First-principles data

formula  space group  system  functional  remark  electron affinity χ [eV]
WSSe  Pmma  sheet, 1 layer  rev-vdW-DF2  -  3.8
CdZn3S4  Pmn21  (100) surface, 9.6 Å film  DFT (LDA)  -  3.9
CaZrNi2Sb2(11-20)  R3m, No. 160  4.3 Å film  DFT (LDA)  -  3.3
Mg2VI6  P-31m, No. 162  sheet, 2 layers  DFT (LDA)  -  3.8
ZrS2  -  Se substituting for S in a sheet, 5.56% Se  DFT-PBEsol  -  5.3
SrSbO2Cl(110)  P2_1/m, No. 11  10.5 Å film  WC  -  2.6
KCuSe  P63/mmc  (11-20) surface, 4.1 Å film  DFT-r2SCAN  -  1.6
avogadrite (potassium fluoroborate)  -  (100)-oriented surface, 4.3 Å film  r2SCAN+rVV10  -  0.8
KHgS(001)  C2/m, No. 12  21.3 Å film  DFT-r2SCAN  -  1.9
Na2ScO6I  R-3  (11-20) surface, 5.5 Å film  HISS  -  3.5
InGa3P2As2  Cm  (010) surface, 10.0 Å film  BLYP+D3  -  3.7
RbGeF2Cl(010)  P2_1/m, No. 11  9.0 Å film  DFT-PBEsol  -  2.4
InBiS2(010)  C2/m, No. 12  9.3 Å film  DFT-r2SCAN  -  4.7
FrCuO2(100)  Cmcm, No. 63  8.2 Å film  DFT-PBEsol  -  3.1
KCoCl3  -  (10-10) film, about 12 Å thick (on the ordered crystal's own axes), with Cs for the outermost K  DFT-HSE06  doubtful  2.2
PdSnSe4  -  sheet  DFT-HSE06  -  5.0
silver aluminum oxide(110)  I-42d, No. 122  8.7 Å film  DFT-r2SCAN  -  4.7
LiSrP  P63/mmc  (11-20) surface, 4.3 Å film  DFT-r2SCAN  -  1.9
double perovskite Sr2ScNbO6(010)  P2_1/c, No. 14  8.5 Å film  optPBE-vdW  -  3.1
InBiO4(010)  Cmmm, No. 65  10.6 Å film  HISS  -  7.3
RbNaTlBi  -  (11-20) film, about 11 Å thick (on the ordered crystal's own axes)  TM  -  2.3
Bi2S3  R-3c  (0001) surface, 9.3 Å film  r2SCAN+D4  -  3.5
YTlGeBr6(11-20)  P312, No. 149  3.6 Å film  DFT-HSE06  doubtful: the cell's symmetry or starting geometry may have kept it from a lower structure  3.5
BeCN2  -  (100) film, about 9 Å thick (on the ordered crystal's own axes), with Ge for the outermost C  DFT (LDA)  -  4.6